Calculated properties

Calculations on Co at the Σ7 (321)[-111] symmetric tilt grain boundary in fcc Rh (substituting for Rh, 1.23 solute atoms per nm²) with PBEsol + Landauer transport (remark: the same calculation in r2SCAN missed its lab check on pure metals' clean boundaries; what a magnetic solute adds depends strongly on the functional; may not be converged) yield a specific resistance of the spin-up channel of 0.983 fΩ m² and a RA of the spin-down channel alone of 1.04 fΩ m².
Calculations on Mn at the Σ7 (111) twist grain boundary in fcc Cu (replacing Cu, 2.58 solute atoms per nm²) with PBEsol + Landauer transport (remark: the same calculation in r2SCAN missed its lab check on pure metals' clean boundaries; the solute changed the boundary's structure; the functionals differ widely on the added resistance; what a magnetic solute adds depends strongly on the functional; may not be converged) yield a specific resistance of the spin-up channel of 0.266 fΩ m² and a RA of the spin-down channel alone of 0.575 fΩ m².
Calculations on Mn at the (10-13)[1-210] symmetric tilt grain boundary in hcp Ru (substituting for Ru, 1.5 solute atoms per nm²) with PBEsol + Landauer transport (remark: the same calculation in r2SCAN missed its lab check on pure metals' clean boundaries; the functionals differ widely on the added resistance; what a magnetic solute adds depends strongly on the functional; may not be converged) yield a specific resistance of the spin-up channel of 0.669 fΩ m² and a RA of the spin-down channel alone of 0.701 fΩ m².
With LDA + Landauer transport, we obtain for the Σ17 (410)[001] symmetric tilt grain boundary in CsCl-type RuAl (remark: the same calculation in r2SCAN missed its lab check on pure metals' clean boundaries; a lower structure may exist; its magnetic state is unsure) a specific resistance of the spin-up channel of 1.99 fΩ m² and a RA of the spin-down channel alone of 2.02 fΩ m².
Calculations on titanium on the Al sublattice at the Σ5 (210)[001] symmetric tilt grain boundary in L1₂-ordered Al3Sc (areal solute density 2.68 atoms/nm²) with PBEsol + Landauer transport (remark: the same calculation in r2SCAN missed its lab check on pure metals' clean boundaries; what a magnetic solute adds depends strongly on the functional; the functionals differ on the solute's moment; may not be converged) yield a specific resistance of the spin-up channel of 5.02 fΩ m² and a RA of the spin-down channel alone of 4.48 fΩ m².
With r2SCAN + Landauer transport, we obtain for the B20 CoSi(001) / about 10 Å of melt-quenched TaN / B20 CoSi(001) junction (the lowest in energy of 3 small samples, listed from the bottom up, close-packed rows parallel) (remark: this method missed its lab check on sharp joins of pure metals; a learned potential made the glass; sensitive to the cell, as the crystal has few channels) a specific resistance of the spin-up channel of 81.5 fΩ m² and a RA of the spin-down channel alone of 156 fΩ m².
With PBEsol + Landauer transport, we obtain for the Σ3 (112)[1-10] symmetric tilt grain boundary (coherent twin) in bcc V (remark: the same calculation in r2SCAN missed its lab check; its magnetic state is unsure) a specific resistance of the spin-up channel of 0.567 fΩ m² and a RA of the spin-down channel alone of 0.567 fΩ m².
With r2SCAN + Landauer transport, we obtain for Mn at the Σ19 (116)[1-10] symmetric tilt grain boundary in bcc Mo (substituting for Mo, 1.63 solute atoms per nm²) (remark: this method missed its lab check on pure metals' clean boundaries; what a magnetic solute adds depends strongly on the functional; the functionals differ on the solute's moment; may not be converged) a specific resistance of the spin-up channel of 1.63 fΩ m² and a RA of the spin-down channel alone of 1.65 fΩ m².
With LDA + Landauer transport, we obtain for Mn_Ni substitution at the Σ3 (112)[1-10] STGB in CsCl-type NiAl (areal solute density 2.49 atoms/nm²) (remark: the same calculation in r2SCAN missed its lab check on pure metals' clean boundaries; what a magnetic solute adds depends strongly on the functional; may not be converged) a specific resistance of the spin-up channel of 0.682 fΩ m² and a RA of the spin-down channel alone of 1.52 fΩ m².
With PBEsol + Landauer transport, we obtain for the interface between two C40 VSi2(0001) slabs with 2.8 interfacial O atoms per nm² (bottom-up layer sequence, 0° between close-packed rows) (remark: the same calculation in r2SCAN missed its lab check on sharp joins of pure metals; an idealized interface; its magnetic state is unsure) a specific resistance of the spin-up channel of 3.52 fΩ m² and a RA of the spin-down channel alone of 3.53 fΩ m².
With PBEsol + Landauer transport, we obtain for the hcp Ru(0001) / B20 CoSi(001) junction (bottom-to-top order, 15:5 surface-cell match, maximum strain 1.2%, 3° twist between close-packed rows of successive crystals) (remark: the same calculation in r2SCAN missed its lab check on sharp joins of pure metals; an idealized interface; sensitive to the cell, as the crystal has few channels; its magnetic state is unsure) a specific resistance of the spin-up channel of 36.1 fΩ m² and a RA of the spin-down channel alone of 36.0 fΩ m².
Calculations on the B20 CoSi(001) / 4 atomic planes of bcc Ta(110) / B20 CoSi(001) junction (listed from the bottom up, matched at 5:12:5 surface cells, strained by up to 3.2%, each crystal's close-packed rows turned from the last one's by 8° then 8°) with PBEsol + Landauer transport (remark: the same calculation in r2SCAN missed its lab check on sharp joins of pure metals; an idealized interface; sensitive to the cell, as the crystal has few channels; its magnetic state is unsure) yield a specific resistance of the spin-up channel of 80.3 fΩ m² and a RA of the spin-down channel alone of 80.3 fΩ m².
Calculations on Co solute at the Ir Σ5(210)[001] STGB (fcc) (replacing Ir, 1.21 solute atoms per nm²) with r2SCAN + Landauer transport (remark: this method missed its lab check on pure metals' clean boundaries; what a magnetic solute adds depends strongly on the functional; may not be converged) yield a specific resistance of the spin-up channel of 1.06 fΩ m² and a RA of the spin-down channel alone of 1.01 fΩ m².
Calculations on the hcp Ti(0001) / bcc Mo(110) junction (the lowest in energy of 3 small samples, listed from the bottom up, matched at 14:15 surface cells, strained by up to 0.7%, close-packed rows parallel, with about 50% of the atoms exchanged at random between the two interfacial planes) with r2SCAN + Landauer transport (remark: this method missed its lab check on sharp joins of pure metals; the mixing is imposed, and needn't be stable; may not be converged) yield a specific resistance of the spin-up channel of 4.64 fΩ m² and a RA of the spin-down channel alone of 4.81 fΩ m².
With r2SCAN + Landauer transport, we obtain for the (110) twin boundary in B20 CoSi (remark: this method missed its lab check on pure metals' clean boundaries; a lower structure may exist; sensitive to the cell, as the crystal has few channels; may not be converged) a specific resistance of the spin-up channel of 32.5 fΩ m² and a RA of the spin-down channel alone of 838 fΩ m².
With PBEsol + Landauer transport, we obtain for the fcc Rh(111) / L10 TiAl(101) junction (bottom-to-top order, 13:6 surface-cell match, maximum strain 1%, 16° twist between close-packed rows of successive crystals) (remark: the same calculation in r2SCAN missed its lab check on sharp joins of pure metals; an idealized interface; its magnetic state is unsure) a specific resistance of the spin-up channel of 2.16 fΩ m² and a RA of the spin-down channel alone of 2.16 fΩ m².